DFT results

harmonic transition-state theory on rev-vdW-DF2 run on acac-release step BH2OC(CH3)(CHC(CH3)(O))* ⟶ acac* + BH2* at the Ru(10-11) surface, acac: acetylacetonate (remark: this method missed its lab check on barriers) finished: log10 of the forward rate constant in s⁻¹ (200 °C) = 4.5, log10 of the forward rate constant in s⁻¹ (300 °C) = 5.9, log10 of the forward rate constant in s⁻¹ (400 °C) = 6.9, log10 of the backward rate constant in s⁻¹ (300 °C, per site at unit coverages) = 2.3, log10 of the reaction probability per collision from the gas (300 °C) = 0.0
harmonic transition-state theory on RPBE//rev-vdW-DF2 run on CH3CC* → CH2CC* + H* on Al/Ni-terminated NiAl(110) finished: log10 of the forward rate constant in s⁻¹ (200 °C) = -2.7, log10 of the forward rate constant in s⁻¹ (300 °C) = -0.1, log10 of the forward rate constant in s⁻¹ (400 °C) = 1.8, log10 of the backward rate constant in s⁻¹ (300 °C, per site at unit coverages) = 5.3
harmonic transition-state theory on r2SCAN+rVV10//rev-vdW-DF2 run on cyclo[CCCH2CH2CCHCH2CH2]_ads → cyclo[CCCH2CH2CHCCH2CH]_ads + H_ads at the iridium (211) surface (remark: the same calculation in rev-vdW-DF2 missed its lab check on barriers) finished: log10 of the forward rate constant in s⁻¹ (200 °C) = 6.5, log10 of the forward rate constant in s⁻¹ (300 °C) = 7.7, log10 of the forward rate constant in s⁻¹ (400 °C) = 8.5, log10 of the backward rate constant in s⁻¹ (300 °C, per site at unit coverages) = 3.6
harmonic transition-state theory on r2SCAN+rVV10//rev-vdW-DF2 run on reaction Ti(Cp)* → Ti(cyclo[CCHCHCHCH])* + H* on Si-terminated C54-TiSi2(111) (remark: the same calculation in rev-vdW-DF2 missed its lab check on barriers; the barrier may be too low, as DFT didn't follow the whole path) finished: log10 of the forward rate constant in s⁻¹ (200 °C) = -7.1, log10 of the forward rate constant in s⁻¹ (300 °C) = -3.7, log10 of the forward rate constant in s⁻¹ (400 °C) = -1.3, log10 of the backward rate constant in s⁻¹ (300 °C, per site at unit coverages) = 1.5
harmonic transition-state theory on RPBE//rev-vdW-DF2 run on the reaction SiHCH3* → CH3* + SiH* on Mo(110) finished: log10 of the forward rate constant in s⁻¹ (200 °C) = -1.1, log10 of the forward rate constant in s⁻¹ (300 °C) = 1.2, log10 of the forward rate constant in s⁻¹ (400 °C) = 2.8, log10 of the backward rate constant in s⁻¹ (300 °C, per site at unit coverages) = 3.9
harmonic transition-state theory on RPBE//rev-vdW-DF2 run on Nb(CH3)* + H* → Nb* + CH4* step on the Si-terminated (10-12) facet of NbSi2 (remark: the surface itself rearranges; the saddle is only one stage's, and another may be higher; DFT didn't follow the whole path) finished: log10 of the forward rate constant in s⁻¹ (200 °C, per site at unit coverages) = 1.2, log10 of the forward rate constant in s⁻¹ (300 °C, per site at unit coverages) = 3.1, log10 of the forward rate constant in s⁻¹ (400 °C, per site at unit coverages) = 4.5, log10 of the backward rate constant in s⁻¹ (300 °C, per site at unit coverages) = 4.3
harmonic transition-state theory on RPBE//rev-vdW-DF2 run on Ta((CH3)3CNH)(NH2)* → Ta(NH2)* + (CH3)3CNH* on the N-terminated ε-TaN(10-11) surface finished: log10 of the forward rate constant in s⁻¹ (200 °C) = 6.2, log10 of the forward rate constant in s⁻¹ (300 °C) = 7.5, log10 of the forward rate constant in s⁻¹ (400 °C) = 8.3, log10 of the backward rate constant in s⁻¹ (300 °C, per site at unit coverages) = 8.5
harmonic transition-state theory on optB88-vdW//rev-vdW-DF2 run on reaction Ti(NH3)CpCl3* → Ti(NH3)CpCl2* + Cl* on N/Ti-terminated TiN(100) (remark: the same calculation in rev-vdW-DF2 missed its lab check on barriers) finished: log10 of the forward rate constant in s⁻¹ (200 °C) = 7.7, log10 of the forward rate constant in s⁻¹ (300 °C) = 8.7, log10 of the forward rate constant in s⁻¹ (400 °C) = 9.3, log10 of the backward rate constant in s⁻¹ (300 °C, per site at unit coverages) = 9.0
harmonic transition-state theory on r2SCAN+rVV10//rev-vdW-DF2 run on PH3* → PH2* + H* on the Al-terminated RuAl(100) surface (remark: the same calculation in rev-vdW-DF2 missed its lab check on barriers; further bonds break past the saddle) finished: log10 of the forward rate constant in s⁻¹ (200 °C) = 6.0, log10 of the forward rate constant in s⁻¹ (300 °C) = 7.3, log10 of the forward rate constant in s⁻¹ (400 °C) = 8.3, log10 of the backward rate constant in s⁻¹ (300 °C, per site at unit coverages) = 4.1, log10 of the reaction probability per collision from the gas (300 °C) = -2.5
harmonic transition-state theory on optB88-vdW//rev-vdW-DF2 run on dissociation of adsorbed SiHI into adsorbed SiI and H on Ni/Si-terminated NiSi(010) (b < a < c setting) (remark: the same calculation in rev-vdW-DF2 missed its lab check on barriers) finished: log10 of the forward rate constant in s⁻¹ (200 °C) = 8.7, log10 of the forward rate constant in s⁻¹ (300 °C) = 9.5, log10 of the forward rate constant in s⁻¹ (400 °C) = 10.1, log10 of the backward rate constant in s⁻¹ (300 °C, per site at unit coverages) = 7.4
harmonic transition-state theory on rev-vdW-DF2 run on scission of SiH3Cl* into SiH3* and Cl* on the (011) face of IrSi terminated by Si (axes b < a < c) (remark: this method missed its lab check on barriers; no saddle, as the path falls straight to the products; further bonds break past the saddle) finished: log10 of the forward rate constant in s⁻¹ (200 °C) = 12.1, log10 of the forward rate constant in s⁻¹ (300 °C) = 12.0, log10 of the forward rate constant in s⁻¹ (400 °C) = 11.9, log10 of the backward rate constant in s⁻¹ (300 °C, per site at unit coverages) = -1.1, log10 of the reaction probability per collision from the gas (300 °C) = -0.2
harmonic transition-state theory on rev-vdW-DF2 run on SiF3* → SiF2* + F* on the Si-terminated NiSi2(111) surface (remark: this method missed its lab check on barriers) finished: log10 of the forward rate constant in s⁻¹ (200 °C) = 1.7, log10 of the forward rate constant in s⁻¹ (300 °C) = 3.6, log10 of the forward rate constant in s⁻¹ (400 °C) = 4.9, log10 of the backward rate constant in s⁻¹ (300 °C, per site at unit coverages) = 6.6
harmonic transition-state theory on rev-vdW-DF2 run on the reaction Rh(CH3C(O)CHC(CH2)O)* → Rh* + CH3C(O)CHC(CH2)O* on Rh(211) (remark: this method missed its lab check on barriers; the barrier may be far too high, as the path may not begin at the reactant's lowest pose) finished: log10 of the forward rate constant in s⁻¹ (200 °C) = 2.0, log10 of the forward rate constant in s⁻¹ (300 °C) = 4.0, log10 of the forward rate constant in s⁻¹ (400 °C) = 5.3, log10 of the backward rate constant in s⁻¹ (300 °C, per site at unit coverages) = 7.0
harmonic transition-state theory on rev-vdW-DF2 run on the reaction CHCCH* → CHCC* + H* on Mo/Si-terminated tetragonal MoSi2(110) (remark: this method missed its lab check on barriers; a much lower path may exist) finished: log10 of the forward rate constant in s⁻¹ (200 °C) = -1.5, log10 of the forward rate constant in s⁻¹ (300 °C) = 1.3, log10 of the forward rate constant in s⁻¹ (400 °C) = 3.3, log10 of the backward rate constant in s⁻¹ (300 °C, per site at unit coverages) = 6.7
harmonic transition-state theory on optB88-vdW//rev-vdW-DF2 run on TiCl4* dissociation to TiCl3* + Cl* on the (110) face of the γ phase of TiAl, Al-terminated (remark: the same calculation in rev-vdW-DF2 missed its lab check on barriers) finished: log10 of the forward rate constant in s⁻¹ (200 °C) = 7.4, log10 of the forward rate constant in s⁻¹ (300 °C) = 8.5, log10 of the forward rate constant in s⁻¹ (400 °C) = 9.2, log10 of the backward rate constant in s⁻¹ (300 °C, per site at unit coverages) = 11.6, log10 of the reaction probability per collision from the gas (300 °C) = 0.0
harmonic transition-state theory on rev-vdW-DF2 run on fragmentation of adsorbed SiCl2OH into SiCl2 and OH adspecies on Si-terminated Mo3Si(110) (remark: this method missed its lab check on barriers) finished: log10 of the forward rate constant in s⁻¹ (200 °C) = 6.2, log10 of the forward rate constant in s⁻¹ (300 °C) = 7.3, log10 of the forward rate constant in s⁻¹ (400 °C) = 8.1, log10 of the backward rate constant in s⁻¹ (300 °C, per site at unit coverages) = 9.9
harmonic transition-state theory on RPBE//rev-vdW-DF2 run on SiI3OC(CH3)(CHC(CH3)(O))(ads) → SiI2OC(CH3)(CHC(CH3)(O))(ads) + I(ads) on CoSi2(111) (Si-terminated) (remark: a lower, chelated state may have been missed; the reactant is unbound in this method, so this means little) finished: log10 of the forward rate constant in s⁻¹ (200 °C) = 6.7, log10 of the forward rate constant in s⁻¹ (300 °C) = 7.8, log10 of the forward rate constant in s⁻¹ (400 °C) = 8.6
harmonic transition-state theory on RPBE//rev-vdW-DF2 run on CH3* + O* -> CH2* + OH* on Co (0001) finished: log10 of the forward rate constant in s⁻¹ (200 °C, per site at unit coverages) = 0.4, log10 of the forward rate constant in s⁻¹ (300 °C, per site at unit coverages) = 2.6, log10 of the forward rate constant in s⁻¹ (400 °C, per site at unit coverages) = 4.2, log10 of the backward rate constant in s⁻¹ (300 °C, per site at unit coverages) = 6.2
harmonic transition-state theory on optB88-vdW//rev-vdW-DF2 run on MoNF* → MoN* + F* on the Mo/N-terminated β-Mo2N(001) surface (remark: the same calculation in rev-vdW-DF2 missed its lab check on barriers) finished: log10 of the forward rate constant in s⁻¹ (200 °C) = 0.7, log10 of the forward rate constant in s⁻¹ (300 °C) = 2.8, log10 of the forward rate constant in s⁻¹ (400 °C) = 4.3, log10 of the backward rate constant in s⁻¹ (300 °C, per site at unit coverages) = 8.8
harmonic transition-state theory on r2SCAN+rVV10//rev-vdW-DF2 run on the reaction CH3CH(CH3)CH(CH3)CH3* → CH3CH(CH3)C(CH3)CH3* + H* on Ru/Si-terminated CsCl-type RuSi(110) (remark: the same calculation in rev-vdW-DF2 missed its lab check on barriers; the barrier may be too low, as DFT didn't follow the whole path) finished: log10 of the forward rate constant in s⁻¹ (200 °C) = -2.0, log10 of the forward rate constant in s⁻¹ (300 °C) = 0.5, log10 of the forward rate constant in s⁻¹ (400 °C) = 2.2, log10 of the backward rate constant in s⁻¹ (300 °C, per site at unit coverages) = 6.5, log10 of the reaction probability per collision from the gas (300 °C) = -9.9
harmonic transition-state theory on rev-vdW-DF2 run on the reaction Al(Me-amd)(C2H5)2* → Al(C2H5)2* + Me-amd* on Al/Co-terminated CoAl(110), Me-amd: N,N'-dimethylacetamidinate (remark: this method missed its lab check on barriers) finished: log10 of the forward rate constant in s⁻¹ (200 °C) = 11.9, log10 of the forward rate constant in s⁻¹ (300 °C) = 12.1, log10 of the forward rate constant in s⁻¹ (400 °C) = 12.3, log10 of the backward rate constant in s⁻¹ (300 °C, per site at unit coverages) = 9.8, log10 of the reaction probability per collision from the gas (300 °C) = 0.0
harmonic transition-state theory on RPBE//rev-vdW-DF2 run on fragmentation of adsorbed SiF3CH3 into CH3 and SiF3 adspecies on Si-terminated TaSi2(10-12) finished: log10 of the forward rate constant in s⁻¹ (200 °C) = -11.4, log10 of the forward rate constant in s⁻¹ (300 °C) = -7.5, log10 of the forward rate constant in s⁻¹ (400 °C) = -4.7, log10 of the backward rate constant in s⁻¹ (300 °C, per site at unit coverages) = -5.3, log10 of the reaction probability per collision from the gas (300 °C) = -24.0
harmonic transition-state theory on RPBE//rev-vdW-DF2 run on reaction Pt(acac)2* → Pt(acac)* + acac* on Si-terminated PtSi(011) (axes b < a < c), acac: acetylacetonate (remark: DFT didn't follow the whole path) finished: log10 of the forward rate constant in s⁻¹ (200 °C) = 3.0, log10 of the forward rate constant in s⁻¹ (300 °C) = 4.5, log10 of the forward rate constant in s⁻¹ (400 °C) = 5.5, log10 of the backward rate constant in s⁻¹ (300 °C, per site at unit coverages) = -18.2, log10 of the reaction probability per collision from the gas (300 °C) = -10.1
harmonic transition-state theory on RPBE//rev-vdW-DF2 run on the reaction SiH2I2* → SiH2I* + I* on Ni-terminated δ-Ni2Si(100) (axes b < a < c) (remark: an adsorbate has partly split; it probably has a faster way to split) finished: log10 of the forward rate constant in s⁻¹ (200 °C) = 9.6, log10 of the forward rate constant in s⁻¹ (300 °C) = 10.1, log10 of the forward rate constant in s⁻¹ (400 °C) = 10.5
harmonic transition-state theory on r2SCAN+rVV10//rev-vdW-DF2 run on reaction cyclo[CH(SiI2)CHCHCHCH]* → cyclo[CH(SiI)CHCHCHCH]* + I* on Si-terminated TiSi(210) (axes b < c < a) (remark: the same calculation in rev-vdW-DF2 missed its lab check on barriers) finished: log10 of the forward rate constant in s⁻¹ (200 °C) = 12.1, log10 of the forward rate constant in s⁻¹ (300 °C) = 12.2, log10 of the forward rate constant in s⁻¹ (400 °C) = 12.2, log10 of the backward rate constant in s⁻¹ (300 °C, per site at unit coverages) = 11.1
harmonic transition-state theory on r2SCAN+rVV10//rev-vdW-DF2 run on CHC(C)OH(ads) → CHC(C)O(ads) + H(ads) on the Cu(111) surface (remark: the same calculation in rev-vdW-DF2 missed its lab check on barriers) finished: log10 of the forward rate constant in s⁻¹ (200 °C) = -3.3, log10 of the forward rate constant in s⁻¹ (300 °C) = -0.4, log10 of the forward rate constant in s⁻¹ (400 °C) = 1.7, log10 of the backward rate constant in s⁻¹ (300 °C, per site at unit coverages) = 4.3
harmonic transition-state theory on r2SCAN+rVV10//rev-vdW-DF2 run on forward step Co(CH3NC(CH3)NCH2)* → Co* + CH3NC(CH3)NCH2* on the mixed Co/Si-terminated CoSi(100) surface (remark: the same calculation in rev-vdW-DF2 missed its lab check on barriers; the energy of spin polarization is rev-vdW-DF2's; the slab's lower magnetic state isn't used) finished: log10 of the forward rate constant in s⁻¹ (200 °C) = 2.0, log10 of the forward rate constant in s⁻¹ (300 °C) = 3.8, log10 of the forward rate constant in s⁻¹ (400 °C) = 5.0, log10 of the backward rate constant in s⁻¹ (300 °C, per site at unit coverages) = 7.7
harmonic transition-state theory on r2SCAN+rVV10//rev-vdW-DF2 run on the reaction CHCCH* → CHC* + CH* on W(110) (remark: the same calculation in rev-vdW-DF2 missed its lab check on barriers) finished: log10 of the forward rate constant in s⁻¹ (200 °C) = 9.6, log10 of the forward rate constant in s⁻¹ (300 °C) = 10.2, log10 of the forward rate constant in s⁻¹ (400 °C) = 10.7, log10 of the backward rate constant in s⁻¹ (300 °C, per site at unit coverages) = -2.2
harmonic transition-state theory on RPBE//rev-vdW-DF2 run on reaction H2* → 2 H* on Si-terminated MnP-type RhSi(011) (axes b < a < c) (remark: DFT didn't follow the whole path) finished: log10 of the forward rate constant in s⁻¹ (200 °C) = 6.7, log10 of the forward rate constant in s⁻¹ (300 °C) = 7.3, log10 of the forward rate constant in s⁻¹ (400 °C) = 7.7, log10 of the backward rate constant in s⁻¹ (300 °C, per site at unit coverages) = 6.7, log10 of the reaction probability per collision from the gas (300 °C) = -5.0
harmonic transition-state theory on optB88-vdW//rev-vdW-DF2 run on the reaction CH3CH* → CH3C* + H* on Pt(111) (remark: the same calculation in rev-vdW-DF2 missed its lab check on barriers) finished: log10 of the forward rate constant in s⁻¹ (200 °C) = 10.6, log10 of the forward rate constant in s⁻¹ (300 °C) = 10.9, log10 of the forward rate constant in s⁻¹ (400 °C) = 11.2, log10 of the backward rate constant in s⁻¹ (300 °C, per site at unit coverages) = 3.5